Crystal	Symmetry	Functional	Result	observed
SnOF2	Pnma, orthorhombic	r²SCAN+rVV10	quadrupole splitting of ¹¹⁹Sn 2.71 mm/s	-
Pb2BiBrCl6	Immm, orthorhombic	r²SCAN+rVV10	lowest optical vibration -30 cm⁻¹; top vibration frequency 249 cm⁻¹	-
AlN (aluminium nitride)	P6_3/mmc, hexagonal	DFT-HSE06	calculated band gap 6.1 eV	AlN (wurtzite, P63mc): band gap 6.2 eV (298 K)
YbAl2 (ytterbium dialuminide)	Fd-3m, cubic	DFT-r2SCAN	energy of formation -0.5 eV per atom	-
KZnHF2	P4/mmm, tetragonal	r²SCAN+rVV10	volume 12 Å³ per atom	-
Ba4AlSi3	C2/m, monoclinic	DFT-r2SCAN	density 4.12 g/cm³; energy above competing phases 20 meV/atom; cohesive energy 3.68 eV/atom; states at Fermi level 0.45 per eV per atom	-
In3IBr2	Cmcm, orthorhombic	DFT-HSE06	calculated band gap 1.3 eV	-
SrZnSn2O6	R3, rhombohedral	a calculation of effective masses (r²SCAN on HSE06's structure, without spin-orbit coupling)	mean hole mass 5.35 mₑ; density-of-states mass of the electrons 0.36 mₑ; electron mass in the lightest direction 0.33 mₑ; electron mass in the heaviest direction 0.46 mₑ; electrons' distance to the next band at their edge 3.76 eV; density-of-states mass of the holes 14.47 mₑ	-
TiTa6W	R3m, rhombohedral	DFT-PBEsol	coherence length without defects 36 nm; product of λ and the phonons' mean square energy 245 meV²; logarithmic mean energy of the phonons that couple 14.4 meV	-
GaSn8Ge	P1, triclinic	DFT-PBEsol	mean linear thermal expansion at 300 K in the full quasi-harmonic approximation by PBEsol 6.1 10⁻⁶/K; share of the other modes' expansion at 300 K that stiffening modes cancel, by PBEsol 37 %	-
BaZn2Ge2	I4/mmm, tetragonal	DFT-PBEsol	resistivity at 300 K of a square wire 8 nm wide 70.5 μΩ cm	-
KYGe4	R-3m, rhombohedral	DFT-r2SCAN	density 4.56 g/cm³; cohesive energy 3.84 eV/atom; states at Fermi level 0.20 per eV per atom	-